First-principles data

Calculations on a Zn atom (bonded to 4 O; 2.44 Å from the defect) at interstitial H (charge +1; as a hydroxyl; nearest metals Zn at 2.3 Å, Zn at 2.4 Å, Zn at 2.4 Å, In at 2.5 Å and Ga at 3.0 Å) in amorphous indium gallium zinc oxide with an atomic ratio of In:Ga:Zn = 4:2:3 with r2SCAN (remark: such values missed their lab check; a learned potential made the glass) yield a C_Q (e²qQ/h) of ⁶⁷Zn of -16.9 MHz and an EFG asymmetry parameter η of 0.69.
Calculations on an In atom (neighbours O at 2.05, 2.08, 2.11, 2.20 and 2.25 Å; nearest metal Zn at 3.01 Å; 4.55 Å from the defect) at an O vacancy (charge +1; the missing O was bonded to 3 In and 1 Ga; nearest metals In at 1.8 Å, Ga at 2.0 Å, In at 2.5 Å, In at 2.6 Å and Zn at 3.2 Å) in a-InGaZnO4 (low density, 5.53 g/cc) with LAK on r2SCAN geometries (remark: a learned potential made the glass; this form is never the stable one in HSE06) yield a site-projected s spin magnetisation (PAW sphere) of 0.001 electrons, a p-electron spin moment of the atom within its PAW sphere of 0.000 electrons and a local d spin magnetization in the PAW sphere of 0.000 electrons.